RPBE on r²SCAN geometries run on NbAl3 [I4/mmm], vacancy-assisted Sb migration, replacing aluminum, with an aluminum-site vacancy as its partner (remark: not checked against measurements) finished: solute–vacancy binding enthalpy at 0 K (positive when the pair is bound) = 0.74 eV